First-principles data

| Formula | Space group | System | Theory | Remark | co-adsorption energy of neighbouring NH3 fragments from a machine-learning interatomic potential at its own optimised geometries [eV] |
|---|---|---|---|---|---|
| MnCo5Al6 | Cmmm | (100) slab | PET-MAD, on structures that it relaxed and DFT didn't | on (100), N next to Al and Mn, H to Co and Mn | -1.68 |